{"compound": "orthorhombic Sb2SSeI2", "space_group": "Pmc21, orthorhombic", "system": "nanosheet, 1 layer", "method": "MACE-MPA-0+D3(BJ) (machine-learned potential)", "formation energy from the elements [eV atom⁻¹]": -0.44}
{"compound": "trigonal GdLuO3", "space_group": "P3m1, trigonal", "method": "DFT-PBEsol", "formation energy from the elements [eV atom⁻¹]": -3.65}
{"compound": "trigonal Ta3Pb3Se4S2", "space_group": "P321, trigonal", "method": "DFT (LDA)", "formation energy from the elements [eV atom⁻¹]": -0.81}
{"compound": "Ti2HfCN2", "space_group": "Imm2", "method": "DFT-PBE", "remark": "doubtful: it includes the strain energy of another functional's geometry", "formation energy from the elements [eV atom⁻¹]": -1.62}
{"compound": "ferroelectric orthorhombic ZrO2", "method": "DFT-PBE", "remark": "doubtful", "formation energy from the elements [eV atom⁻¹]": -3.44, "experimental value": "ZrO2 (phase not stated): formation enthalpy -1080 kJ/mol, or -3.73 eV/atom (298 K)"}
{"compound": "BaTeO4", "space_group": "I41/a", "method": "TPSS", "remark": "doubtful: it includes the strain energy of another functional's geometry", "formation energy from the elements [eV atom⁻¹]": -1.74}
{"compound": "1T-TiSe2", "system": "nanosheet, 1 layer", "method": "DFT (LDA)", "formation energy from the elements [eV atom⁻¹]": -1.09}
{"compound": "hexagonal BAs", "space_group": "P63/mmc, hexagonal", "system": "nanosheet, 1 layer", "method": "DFT-r2SCAN", "remark": "doubtful: it includes the strain energy of another functional's geometry", "formation energy from the elements [eV atom⁻¹]": 0.32}
{"compound": "Ba5SrGaBiO2", "space_group": "Pmm2", "method": "DFT-PBE", "formation energy from the elements [eV atom⁻¹]": -1.35}
{"compound": "monoclinic B3N2As", "space_group": "C2/m, monoclinic", "method": "DFT-PBE", "formation energy from the elements [eV atom⁻¹]": -0.42}
{"compound": "tetragonal LaNiBP", "space_group": "P4/nmm, tetragonal", "method": "DFT-PBEsol", "formation energy from the elements [eV atom⁻¹]": -0.75}
{"compound": "Fe2CoNi2", "space_group": "Imm2", "method": "DFT-PBEsol", "remark": "doubtful: it includes the strain energy of another functional's geometry", "formation energy from the elements [eV atom⁻¹]": 0.00}
{"compound": "Hf3TaSe8", "space_group": "C2/m", "method": "PBE+D3(BJ)", "formation energy from the elements [eV atom⁻¹]": -1.18}
{"compound": "orthorhombic Al2Ga2P3As", "space_group": "Amm2, orthorhombic", "method": "DFT-PBEsol", "formation energy from the elements [eV atom⁻¹]": -0.46}
{"compound": "SrPbTi2O6", "space_group": "P4mm", "method": "MACE-MPA-0 (machine-learned potential)", "formation energy from the elements [eV atom⁻¹]": -2.88}
{"compound": "rhombohedral NaLiTaNbS6", "space_group": "R3, rhombohedral", "method": "DFT-PBE", "formation energy from the elements [eV atom⁻¹]": -0.93}
{"compound": "monoclinic Bi4Sb2Te9", "space_group": "C2/m, monoclinic", "system": "nanosheet, 1 layer", "method": "r2SCAN+D3(BJ)", "formation energy from the elements [eV atom⁻¹]": -0.16}
{"compound": "rhombohedral ordered Mg2Si0.5Ge0.5", "space_group": "R-3m, rhombohedral", "method": "DFT-PBEsol", "remark": "doubtful: it includes the strain energy of another functional's geometry", "formation energy from the elements [eV atom⁻¹]": -0.21}
{"compound": "tetragonal LaSi2TaO8", "space_group": "I-4m2, tetragonal", "method": "DFT-PBE", "formation energy from the elements [eV atom⁻¹]": -2.85}
{"compound": "triclinic Zn4Si3GeN8", "space_group": "P1, triclinic", "method": "DFT (LDA)", "remark": "doubtful: it includes the strain energy of another functional's geometry", "formation energy from the elements [eV atom⁻¹]": -1.05}
{"compound": "monoclinic Zn3Cd2HgS6", "space_group": "Pm, monoclinic", "method": "WC", "remark": "doubtful: it includes the strain energy of another functional's geometry", "formation energy from the elements [eV atom⁻¹]": -0.64}
{"compound": "cubic InWO3", "space_group": "Pm-3m, cubic", "method": "RPBE", "remark": "doubtful: it includes the strain energy of another functional's geometry", "formation energy from the elements [eV atom⁻¹]": -1.35}
{"compound": "rhombohedral BiScSe2Te", "space_group": "R3m, rhombohedral", "method": "optB88-vdW", "formation energy from the elements [eV atom⁻¹]": -0.92}
{"compound": "zinc-blende InP", "space_group": "F-43m", "method": "SevenNet-l3i5 (machine-learned potential)", "formation energy from the elements [eV atom⁻¹]": -0.22, "experimental value": "formation enthalpy -88.7 kJ/mol (298 K)"}